ordered In0.875Ga0.125Se0.625S0.375 [P3m1], P-for-S substitution (P_S) (site 3 of 3), 1 in 12 | rVV10 | theoretical energy gap between occupied and unoccupied states: 0.000 eV
Ca2BN2F [Pnma], Ni-for-B substitution (Ni_B), 1 in 8 | DFT (r2SCAN) | theoretical energy gap between occupied and unoccupied states: 0.361 eV
CdHg3Se4 [I-42m], Ga substituting for Cd, 1 in 4 | DFT (PBEsol) | theoretical energy gap between occupied and unoccupied states: 0.000 eV
ordered Cd0.25Zn0.75O [P21], As-for-O substitution (As_O) (site 1 of 4), 1 in 16 | DSH | theoretical energy gap between occupied and unoccupied states: 1.433 eV | total spin magnetic moment of the cell: 1 μB | largest on-site spin moment: 0.337 μB
Ra2TeF2 [I4/mmm], As substituting for Te, 1 in 5 | hybrid DFT (HSE06) (remark: doubtful: the cell's symmetry or starting geometry may have kept it from a lower structure) | theoretical energy gap between occupied and unoccupied states: 0.000 eV
stannite-type Cu2ZnGeTe4, Rh-for-Ge substitution (Rh_Ge), 1 in 5 | DFT (LDA) | theoretical energy gap between occupied and unoccupied states: 0.000 eV
SnSSe [P63mc], Cl-for-Se substitution (Cl_Se), 25% Cl | HSEsol | theoretical energy gap between occupied and unoccupied states: 0.000 eV
ordered Mg0.5Cd0.5Te [Pmm2], Bi-for-Te substitution (Bi_Te) (site 6 of 6), 16.7% Bi | PBE0 | theoretical energy gap between occupied and unoccupied states: 0.000 eV
Ga6N2P3As [P3m1], Te-for-As substitution (Te_As), 1 in 4 | DFT (LDA) | theoretical energy gap between occupied and unoccupied states: 0.000 eV
BaP2O4H4 [Ccce], Cl substituting for O, 1 in 16 | HSE06+D3(BJ) | theoretical energy gap between occupied and unoccupied states: 2.334 eV | total spin magnetic moment of the cell: 1 μB | largest on-site spin moment: 0.153 μB
Hg4Zn2Se3Te3 [Pm] | hybrid DFT (HSE06) | theoretical energy gap between occupied and unoccupied states: 0.016 eV
In8As3Sb5 [Cm] | r²SCAN+D3(BJ)-ATM | theoretical energy gap between occupied and unoccupied states: 0.000 eV